First-principles data

BaAgPb6 [P4/mmm] by DFT-PBEsol => N(E) within ~0.4 eV of EF 0.400 states/eV per atom